formula & space group & case & method & remark & result \\
\hline
thallium gallium aluminum arsenide TlGa$_3$AlAs$_5$ & R3m, No. 160 & same cell size and shape as TlGa$_3$AlP$_5$ & r²SCAN & - & mean distance to the nearest neighbour 2.385 Å; mean distance from the As site to its 4 nearest neighbours 2.415 Å \\
strontium hafnium ruthenium silicide SrHfRu$_4$Si$_4$ & C2/m, No. 12 & +1.6% biaxial strain in (010), no Poisson relaxation & GGA-PBEsol & - & mean distance to the nearest neighbour 2.492 Å; shortest distance from Hf to its first shell of neighbours 3.106 Å; longest distance from Hf to its first shell of neighbours 3.527 Å \\
NbTiCSi & R3m, No. 160 & same cell size and shape as HfNbCSi & r²SCAN & - & mean distance to the nearest neighbour 2.342 Å; mean distance from the Ti site to its 3 nearest neighbours 2.170 Å \\
tungsten molybdenum telluride WMoTe$_4$ & - & nanosheet & GGA-PBE & - & mean distance to the nearest neighbour 2.731 Å; height between the outermost atoms 3.618 Å; lattice constant a 3.548 Å; lattice constant b 6.145 Å; mean distance from the Te site to its 3 nearest neighbours 2.733 Å \\
indium aluminum oxide InAlO$_3$ & R32, No. 155 & -3.6% biaxial strain in (10$\bar{1}$0), no Poisson relaxation & GGA-PBE & - & mean distance to the nearest neighbour 1.935 Å; shortest distance from Al to its first shell of neighbours 1.875 Å; longest distance from Al to its first shell of neighbours 1.970 Å \\
HfSn2GeO8 & Pm & on the lattice of HfTi2GeO8 & GGA-PBEsol & - & mean distance to the nearest neighbour 1.901 Å; mean distance from the Sn site to its 5 nearest neighbours 2.011 Å \\
ZnPbSSe & Amm2, No. 38 & same cell size and shape as PbSnSSe & rev-vdW-DF2 & - & mean distance to the nearest neighbour 2.593 Å; mean distance from the Zn site to its 5 nearest neighbours 2.894 Å \\
SrAgAs & P63/mmc & +2.4% uniaxial strain along [1-100], other dimensions held & DFT-LDA & - & mean distance to the nearest neighbour 2.820 Å; shortest distance from As to its first shell of neighbours 2.588 Å; longest distance from As to its first shell of neighbours 2.606 Å \\
δ-TiH2 & Fm-3m & +2.4% uniaxial strain along [111], other dimensions held & r²SCAN & - & mean distance to the nearest neighbour 1.920 Å; shortest distance from Ti to its first shell of neighbours 1.920 Å; longest distance from Ti to its first shell of neighbours 1.940 Å \\
ZnSiO$_3$ & Ibam, No. 72 & +1% strain along the [010] axis, no transverse cell relaxation & GGA-PBEsol & - & mean distance to the nearest neighbour 1.695 Å; shortest distance from O to its first shell of neighbours 1.632 Å; longest distance from O to its first shell of neighbours 1.636 Å \\
manganese iron nitride Mn$_2$Fe$_2$N & Cmmm, No. 65 & -2.25% strain along the [001] axis, no transverse cell relaxation & GGA-PBEsol & - & mean distance to the nearest neighbour 1.867 Å; shortest distance from Mn to its first shell of neighbours 1.928 Å; longest distance from Mn to its first shell of neighbours 1.928 Å \\
zinc cadmium indium selenide ZnCdIn$_4$Se$_8$ & C2, No. 5 & +1% strain along the [001] axis, no transverse cell relaxation & r²SCAN & - & mean distance to the nearest neighbour 2.567 Å; shortest distance from Se to its first shell of neighbours 2.490 Å; longest distance from Se to its first shell of neighbours 2.658 Å \\
Ba2AgSb & Fm-3m & +1% biaxial strain in the (110) plane, other dimensions held & GGA-PBE & - & mean distance to the nearest neighbour 3.627 Å; shortest distance from Sb to its first shell of neighbours 3.629 Å; longest distance from Sb to its first shell of neighbours 3.650 Å \\
hafnium titanium sulfide Hf$_2$TiS$_6$ & - & nanosheet, biaxial strain ε$_∥$ = +0.75% & GGA-PBEsol & - & mean distance to the nearest neighbour 2.472 Å; height between the outermost atoms 2.929 Å; shortest distance from Ti to its first shell of neighbours 2.426 Å; longest distance from Ti to its first shell of neighbours 2.448 Å \\
bismuth indium oxide BiInO$_3$ & Pnma, No. 62 & +3% biaxial strain in (001), no Poisson relaxation & GGA-PBE & - & mean distance to the nearest neighbour 2.242 Å; shortest distance from Bi to its first shell of neighbours 2.221 Å; longest distance from Bi to its first shell of neighbours 2.290 Å \\
NiCuAl$_6$ intermetallic & P$\bar{6}$m2, No. 187 & same cell size and shape as NiAgAl$_6$ & GGA-PBE & - & mean distance to the nearest neighbour 2.573 Å; mean distance from the Cu site to its 11 nearest neighbours 2.754 Å \\
strontium calcium titanium oxide SrCaTi$_2$O$_6$ & P4mm, No. 99 & +2.4% equibiaxial strain in (001) & GGA-PBEsol & doubtful & mean distance to the nearest neighbour 2.065 Å; shortest distance from Sr to its first shell of neighbours 2.697 Å; longest distance from Sr to its first shell of neighbours 2.864 Å \\
magnesium zinc oxide MgZnO$_2$ & I$\bar{4}$2d, No. 122 & +1% biaxial strain in (100), no Poisson relaxation & GGA-PBEsol & - & mean distance to the nearest neighbour 1.985 Å; shortest distance from Zn to its first shell of neighbours 1.993 Å; longest distance from Zn to its first shell of neighbours 1.994 Å \\
Ca$_3$Hg$_2$ intermetallic & P4/mbm, No. 127 & same cell size and shape as Sr$_3$Hg$_2$ & GGA-PBE & - & mean distance to the nearest neighbour 3.433 Å; mean distance from the Ca site to its first shell of neighbours 3.497 Å \\
Re$_3$Co$_3$Pt$_2$ intermetallic & P$\bar{6}$m2, No. 187 & under +2.25% shear between [11$\bar{2}$0] and [0001] & GGA-PBEsol & - & mean distance to the nearest neighbour 2.562 Å; shortest distance from Pt to its first shell of neighbours 2.589 Å; longest distance from Pt to its first shell of neighbours 2.693 Å \\
WC-type ZrTe & - & +1.5% biaxial strain in (0001), no Poisson relaxation & GGA-PBE & - & mean distance to the nearest neighbour 2.947 Å; shortest distance from Zr to its first shell of neighbours 2.947 Å; longest distance from Zr to its first shell of neighbours 2.947 Å \\
Bi$_2$Sb$_4$Se$_6$Te$_3$ & - & nanosheet, biaxial strain ε$_∥$ = +1.2% & GGA-PBE & - & mean distance to the nearest neighbour 2.903 Å; height between the outermost atoms 7.186 Å; shortest distance from Te to its first shell of neighbours 3.192 Å; longest distance from Te to its first shell of neighbours 3.254 Å \\
IrCoSi2 & P21 & +2.4% uniaxial strain along [001], other dimensions held & GGA-PBE & - & mean distance to the nearest neighbour 2.392 Å; shortest distance from Si to its first shell of neighbours 2.363 Å; longest distance from Si to its first shell of neighbours 3.015 Å \\
WSeTe & - & nanosheet, biaxial strain ε$_∥$ = +1% & GGA-PBEsol & - & mean distance to the nearest neighbour 2.600 Å; height between the outermost atoms 3.466 Å; shortest distance from W to its first shell of neighbours 2.545 Å; longest distance from W to its first shell of neighbours 2.708 Å \\